| crystal | space group | system | functional | remark | result |
|---|---|---|---|---|---|
| interstitial H near the interface of amorphous Al2O3 on amorphous InGa3Zn2O8 | - | 1.9 Å into the amorphous Al2O3 from interface 1, bonded to 1 O at charge +1, bonded to 1 Ga at charge -1, Fermi level at the VBM of amorphous InGa3Zn2O8, against H2 molecules | HSE06 hybrid DFT | one site in one model; the H stays a proton, with its electrons on the stack's own atoms; not checked against measurements | ΔEf, charge state 0 0.94 eV |
| tetragonal (P42/nmc) ZrO2 with Ti on 37.5% of the cation sites | - | stress-free, one quasi-random Zr20Ti12O64 cell | r2SCAN+rVV10 | the tetragonal cell is distorted, and is tetragonal only on average | average Bader charge of Ti 2.35 e; average Bader charge of Zr 2.69 e; average Bader charge of O -1.28 e |
| adsorbed CO on bare Ir(111) | - | coverage 0.98 per nm², intact | RPBE | - | min. d(C–Ir), adsorbate C to surface Ir 1.85 Å |
| H interstitial near the amorphous HfO2/amorphous InGaZn4O7 interface | - | 1.8 Å into the amorphous HfO2 from interface 1, bonded to 1 O at charge +1, bonded to 1 Ga + 1 Zn at charge -1 | HISS | one site in one model; shallow levels aren't counted | thermodynamically stable charge state for all Fermi levels in the gap of amorphous InGaZn4O7 1 e |
| RhCl(PF3)(a) → Rh(PF3)(a) + Cl(a) on RhAl(110)-Al/Rh | - | - | r2SCAN+rVV10//rev-vdW-DF2 | this method puts whole depositions too far uphill | surface reaction energy ΔE, each adsorbate in its own cell 0.15 eV |
| bixbyite indium oxide | Ia-3 | C substituting for O, charge +4, C relaxed off the site, like an interstitial beside a vacancy, no free-carrier scattering | r2SCAN + T-matrix and Boltzmann transport | this method missed its lab check on dopants that give free carriers; the defect's scattering is probably a little low; the change in the bonds probably reaches beyond the atoms calculated; rough, as an atom is too loosely held to be harmonic | κ_lat(300 K) at a defect concentration of 1×10¹⁷ cm⁻³ 13.4 W/(m K); lattice thermal conductivity at 300 K for a defect concentration of 1 × 10¹⁸ cm⁻³ 13.3 W/(m K); lattice thermal conductivity at 300 K for a defect concentration of 1 × 10¹⁹ cm⁻³ 12.4 W/(m K); 300 K lattice thermal conductivity at a defect density of 1E20 cm-3 8.58 W/(m K) |
| gaseous Ir(CO)2(NO) | - | name: dicarbonyl(nitrosyl)iridium | B2GP-PLYP-D3(BJ)//ωB97X-D3(BJ) | not checked against measurements; spin-contaminated | IE_v 9.38 eV; vertical EA 1.77 eV; AEA 1.96 eV; vertical detachment energy (VDE) of the anion 2.18 eV |
| amorphous In-Ga-Zn-O (In:Ga:Zn = 2:2:1) | - | hydroxyl's O at interstitial H (charge +1) | LAK with a full core hole on r2SCAN geometries | such values missed their lab check; a learned potential made the glass; some sites include a lasting rearrangement of the glass | shift in the O K-edge absorption threshold from that of the same atom with no defect, average of 16 sites 1.88 eV; change in onset energy of an atom's O K-edge absorption on introducing the defect, lowest of 16 sites 1.08 eV; defect-induced shift of the O K-edge XAS onset for the same atom (highest of 16 sites) 2.72 eV; O K-edge onset shift std. dev. (1σ, 16 sites) 0.44 eV; mean shift of the O K-edge absorption onset for the 3 sites coordinated by 1 Ga and 1 Zn, relative to the same atom in the defect-free structure 1.95 eV; mean shift of the O K-edge absorption onset for the 3 sites coordinated by 1 In and 1 Ga, relative to the same atom in the defect-free structure 1.33 eV |
| monoanion [TeO(C2H4NO2)(OH)4]⁻ in water solution | - | octahedral, singlet, ligand bound by 1 amine N; ligand, in any protonation state: glycinate | B3LYP-D4/C-PCM with no outer waters | - | maximum harmonic frequency ω_max 3739 1/cm |
| first transition state in the aqueous oxidation of the Si-Si bond of Si(AsH2)(SiH3)(OH)-SiH3 (a cluster model of silicon with arsenic) by HO2⁻ | - | 3 further explicit waters, etchant at 1 mol/L, multistep oxidation; at this point: Si-O forms | B3LYP-D4/C-PCM | - | r(Si–Si_leaving) 2.341 Å; imaginary frequency (absolute value) 73 1/cm; internuclear distance of the nascent Si–O bond 2.423 Å; angle of the bond being formed to the leaving-group bond 77 deg |
| monoclinic ZrO2, space group P21/c, doped with chromium (12.5% of cation sites) and containing 3.12% compensating oxygen vacancies | - | stress-free, one quasi-random Zr28Cr4O62 cell | HSE06 hybrid DFT | not checked against measurements | smallest pseudocubic lattice constant 5.103 Å; middle pseudocubic lattice parameter 5.181 Å; longest pseudocubic lattice constant 5.266 Å |
| copper dialuminide (CuAl2) | I4/mcm | Mn diffusion via vacancies, on Al's site, paired with a vacancy of Al, rich limits set by the pure elements or spontaneous vacancies, ignoring other compounds | RPBE on r2SCAN geometries | the same calculation in r2SCAN missed its lab check; an upper bound; diffusion in real samples may be far faster | activation energy of diffusion with equilibrium vacancies, Cu-rich 1.62 eV; activation energy of diffusion with equilibrium vacancies, Al-rich 1.85 eV |
| gaseous RhI | - | - | ωB97M-V//PBE0-D3(BJ) | spin-orbit coupling is treated only roughly | EBS − ET (broken-symmetry singlet vs triplet) 29.0 kJ/mol |
| 0.25 ML O(hcp)/Ru(0001)-(2×2) | - | Al atom (bonded to 3 Cl, and to O of the surface) of intact adsorbed AlCl3, coverage 0.99 per nm² | PBEsol ΔSCF on r2SCAN+rVV10 geometries | its lab check passed, but had no case like this; its calibration, in a metal, may not carry over | binding energy Eb of the aluminum 2p3/2 level with respect to the Fermi energy after calibration to one experimental line 74.17 eV |
| gas-phase reaction Ta(NMe2)5 + H2O → Ta(NMe2)4(OH) + HNMe2 | - | - | ωB97M-V//PBE0-D3(BJ) | not checked against measurements; the reactants first form a complex; the barrier from the reactants' complex may be much higher | ΔH‡ (298 K), one step, relative to separated reactants -12.3 kJ/mol; activation Gibbs energy ΔG‡ at 298 K and 1 bar for a single step, with separated reactants as the zero of energy 37 kJ/mol; activation Gibbs energy ΔG‡ at 500 K and 1 bar for a single step, with separated reactants as the zero of energy 71 kJ/mol; activation Gibbs energy ΔG‡ at 700 K and 1 bar for a single step, with separated reactants as the zero of energy 104 kJ/mol |
| low-density non-crystalline InGaZnO4 (mass density 5.53 g/cm³) | - | Ga atom (bonded to 4 O; to 5 O without the defect; 3.81 Å from the defect) at an O vacancy holding one H (charge -1; as H on metal; the missing O was bonded to 1 In and 2 Ga; nearest metals Ga at 1.6 Å, In at 2.3 Å, Ga at 2.6 Å, Zn at 3.5 Å and Ga at 3.5 Å) | LAK on r2SCAN geometries | such values missed their lab check; a learned potential made the glass; metals trap two of the electrons, and in HSE06 such forms are almost never as stable as charge +1; includes a lasting rearrangement of the glass | ⁷¹Ga QCC (C_Q) -16.8 MHz |
| amorphous In-Ga-Zn-O (In:Ga:Zn = 1:1:4) | - | Zn atom (bonded to 4 O; 2.49 Å from the defect) at interstitial H (charge -1; as a hydroxyl; nearest metals Zn at 2.5 Å, Zn at 2.6 Å, In at 2.7 Å, In at 2.8 Å and Zn at 2.9 Å) | r2SCAN meta-GGA | not checked against measurements; a learned potential made the glass; it may ionize in a larger cell; metals trap two of the electrons, and in HSE06 such forms are almost never as stable as charge +1; without the cell's charged background, about 0.2 eV higher per unit of positive charge; with the core hole its sign may differ | initial-state zinc 1s core-electron binding energy minus its mean value in the film without defects 0.29 eV; defect-induced initial-state shift in the Zn 1s binding energy of the same atom 0.28 eV |
| amorphous In-Ga-Zn-O (In:Ga:Zn = 1:3:2) | - | O atom (neighbours Zn at 1.90 Å (which has 4 O), Zn at 1.90 Å (5 O), Zn at 1.98 Å (4 O), Ga at 2.26 Å (5 O); 3.98 Å from the defect) with the most spin in its sphere at interstitial H (charge 0; as H on metal; nearest metals Zn at 1.6 Å, In at 2.2 Å, Ga at 2.5 Å, Ga at 3.1 Å and Ga at 3.2 Å) | r2SCAN meta-GGA | a learned potential made the glass; the structure isn't a minimum in HSE06; this form is never the stable one in HSE06 | s-projected atomic spin population (PAW sphere) 0.003 electrons; np↑ − np↓ within the atomic PAW sphere 0.159 electrons |
| solution equilibrium [Ga(H2O)6]^3+ + C5HF6O2^- <=> [Ga(C5HF6O2)(H2O)4]^2+ + 2 H2O with water as the solvent | - | ligand, in any protonation state: hexafluoroacetylacetonate | ωB97M-V/SMD//B3LYP-D4 with no outer waters | this method missed its lab check; the method's mean absolute error on like measurements is 8.1 log units | lg K for complex formation at 25 °C 9.8; standard Gibbs free energy of reaction at 25 °C -56.0 kJ/mol |
| macedonite (lead titanate) | - | Cr substituting for Pb | DD-RSH-CAM | this method missed its lab check on levels | zero-phonon line energy E_ZPL for capture of an electron by the defect with charge +1 2.53 eV; structural relaxation energy after a defect of charge +1 captures an electron 2.28 eV; average phonon energy ⟨ħω⟩ for electron trapping at a defect of charge +1 56 meV; classical energy barrier to non-radiative electron capture by the defect in charge state +1 0.01 eV |
| otherwise H-covered 4H-SiC(0001) with bilayer steps | - | reaction F* + H* → HF(g) (recombinative desorption) at an atom of a step's edge and a top atom bonded to it (C-F and Si-H), 2.62 nm² cell | HSE06-D3(BJ)//r2SCAN+rVV10 | not checked against measurements | reaction energy ΔEr to the isolated products 1.33 eV; reaction energy with products still adsorbed 0.73 eV; E_des (product) 0.60 eV |
| free pair of neutral chromium and arsenic atoms | - | lowest electronic state found, relative to the separate atoms | scalar-relativistic MP2 | not checked against measurements | E_int at R = 0.4 Å 2609.8 eV; E_int at R = 0.45 Å 1806.8 eV; E_int at R = 0.5 Å 1287.2 eV; E_int at R = 0.6 Å 711.3 eV; E_int at R = 0.7 Å 428.1 eV; E_int at R = 0.8 Å 266.5 eV |
| ScCu2 | I4/mmm | r2SCAN structure | r2SCAN + Boltzmann transport with a constant relaxation time | this method missed its lab check on Hall coefficients for a constant mean free path | ordinary Hall coefficient R0 at 295 K in a weak field parallel to a (negative for electron-like carriers) -2.58 ×10⁻¹⁰ m³/C; low-field ordinary Hall coefficient RH at 295 K for B ∥ c 1.29 ×10⁻¹⁰ m³/C; direction-averaged ordinary low-field Hall coefficient RH at 295 K (negative for electrons) -1.29 ×10⁻¹⁰ m³/C |
| gas-phase dissociative electron attachment e⁻ + Al(vinyl)Cl → AlCl⁻ + C2H3 | - | - | r2SCAN-D4//ωB97X-D3(BJ) | not checked against measurements | thermochemical onset at 0 K 1.59 eV |
| Al(Me-amd)Cl2/CoAl(110) (Al/Co termination) | - | Me-amd: N,N'-dimethylacetamidinate | optB88-vdW//rev-vdW-DF2 | the same calculation in rev-vdW-DF2 missed its lab check | adsorption energy E_ads (negative = bound) -2.01 eV; formation energy (reference states: Al(s), CH4(g), NH3(g), HCl(g), H2(g)) -1.42 eV |
| Si2H6 on Si(100)-(2×1) with each dimer atom capped by a single F | - | coverage 0.85 per nm², intact | HSE06-D3//r2SCAN+rVV10 | not checked against measurements; at best metastable, as a reacted form is lower in r2SCAN+rVV10 | adsorption energy (negative if bound) -0.45 eV |
| amorphous In-Ga-Zn-O (In:Ga:Zn = 2:1:1) | - | Zn atom (bonded to 3 O and 1 H; to 3 O without the defect; 1.69 Å from the defect) at interstitial H (charge -1; as H on metal; nearest metals Zn at 1.7 Å, Zn at 1.7 Å, In at 2.5 Å, Ga at 3.0 Å and Zn at 3.2 Å) | LAK on r2SCAN geometries | such values missed their lab check; a learned potential made the glass; usually not the lowest form at this charge | ⁶⁷Zn quadrupole coupling C_Q (eQV_zz/h) -18.4 MHz |
| gas-phase dissociative ionization e⁻ + BH2(OtBu) → BH(OtBu) + H⁺ + 2 e⁻ | - | - | B2GP-PLYP-D3(BJ)//ωB97X-D3(BJ) | not checked against measurements | thermochemical onset at 0 K 17.89 eV |
| non-crystalline Al2O3 with 7.2 surface OH groups per square nanometer | - | Mo(CO)6 adsorbed on a full inhibitor layer of butylphosphonic acid (bound by BuPO3H2 + OH* → PC4H10O3* + H2O; 5.4 per nm²), 1.11 nm² cell | ωB97M-V//r2SCAN+rVV10 | not checked against measurements; one patch of a glass that a learned potential made; the reference layer relaxed to a lower form; the slab has a lower form | non-dissociative adsorption energy (negative if bound) -0.52 eV |
| Gd,Nb co-doped antipolar orthorhombic Pbca HfO2 with 6.25% Gd and 6.25% Nb on the cation sites | - | stress-free, one quasi-random Hf28Gd2Nb2O64 cell | HSE06 on r2SCAN+rVV10 geometries | not checked against measurements | relative energy (polar Pca2_1 phase = 0) -11.1 meV per formula unit |
| amorphous In-Ga-Zn oxide (In:Ga:Zn = 1:4:1) | - | O atom (bonded to 2 In and 2 Ga at 1.90 to 2.39 Å), defect-free, quenched sample 1 | r2SCAN with semicore states | such values missed their lab check; a learned potential made the glass; the sign means little, as η is near 1 | ¹⁷O quadrupole coupling C_Q (eQV_zz/h) 2.40 MHz |
| gaseous Sn2F4 in the saturated vapor over solid Sn2F4 | - | molecules joined by long bonds, space group C2/c, 4 formula units per primitive cell | r2SCAN-D4//rev-vdW-DF2 | the same calculation in rev-vdW-DF2 missed its lab check on differences between like compounds; melting and decomposition are ignored | amount fraction at the temperature at which the equilibrium vapour pressure is 1 Torr 0.75 |